DFT results

compound & symmetry & case & method & result \\
\hline
Ga3Al2Sb5 & R3m & +1.5% uniaxial strain along [11-20] & GGA-PBE & a 4.404 angstrom; c 53.70 angstrom; ρ$_{calc}$ 4.770 g/cc; average distance from each atom to its closest neighbor 2.694 angstrom; shortest Ga–neighbor distance in the first coordination shell 2.689 angstrom; longest Ga–neighbour distance in the first coordination sphere 2.709 angstrom \\
monoclinic ordered AlTe$_{0.25}$Se$_{0.625}$S$_{0.125}$ & Pm, no. 6 & under uniaxial strain of +3% in the [100] direction & PBE+D3(BJ) & a 6.749 angstrom; lattice constant b 3.773 angstrom; c 16.46 angstrom; ρ$_{calc}$ 3.558 g/cc; average distance from each atom to its closest neighbor 2.472 angstrom; shortest Se–neighbor distance in the first coordination shell 2.459 angstrom \\